Simulation summary

r2SCAN+U gives WMoF6 [Pmna] a largest atomic moment of 1.74 μB, a magnetisation of 0.00 T and a lead of parallel spins over the best other order of -35.4 meV per magnetic atom.